Computed values

Within HSE06 on r2SCAN geometries, the recoil ejection of F from the surface of hydroxylated monoclinic HfO2(001), with 7.6 bridging OH per nm², then modified (OH replaced by F: 0.9 per nm²) (kick along the outward normal to the F atom, which has 2 F-Hf bonds to the surface and lies 0.60 Å below the highest atom, 1.06 nm² cell at 0 K) (remark: not checked against measurements) is found to have an energy to remove a neutral F atom to infinity without relaxation of 7.06 eV.